Fe2PtNi9 (P-3m1), (0001) surface, 6.2 Å film by r2SCAN meta-GGA (remark: doubtful) => magnetic moment 1.1 μ_B/atom